r2SCAN gives the Li13Sn5(0001) surface [P-3m1] (top layer Li, then Li and Sn and, on the other side, top layer Li, then Sn, Li and Li) a mean surface energy of 0.51 J/m² and a mean tensile surface stress averaged over directions of 0.0 N/m. r2SCAN predicts that the Sr2CuAgAs2(0001) surface [P-6m2] (top layer a half-occupied layer of Sr, then AgAs, from the bulk band edges) (remark: The ionisation energy lies outside the usual range, so it may be wrong) has an electron affinity of 1.28 eV. r2SCAN with HSE06 band edges predicts that the H interstitial in hafnium pyroarsenate [P21/c] (Δμ at the growth limit of lowest defect ΔHf) has a formation energy with Fermi level in mid gap of 0.64 eV. HSE06 predicts that the (100) surface of CaLaFeSbO6 [P1] (ending in 2 O over O, from the bulk band edges) has an electron affinity of 2.02 eV. r2SCAN+rVV10 gives the (100) surface of C10H4O4Pb [P-1] (ending in PbO (out of PbCO3) over half a plane of H, C, O, CO2 (out of PbCO3) and 2 C, from the bulk band edges) an electron affinity of 2.94 eV. r2SCAN with HSE06 band edges predicts that interstitial O in Na3Cd2AsO6 [C2/m] has a unpaired electrons (charge +1) of 1, a unpaired electrons (charge 0) of 0.00 and a unpaired electrons (charge -1) of 1. r2SCAN predicts that a (110)-oriented surface of Ag3(NO3)2(N3) [Cmc21] (top layer O, then O, N (out of AgNO), AgO (out of AgNO) and AgNO2) has a surface energy of 0.28 J/m2. HSE06 predicts that Au hopping between interstitial positions in zinc telluride [F-43m] (zinc-blende, -1 charge state) has a migration barrier (in all three dimensions) of 0.49 eV.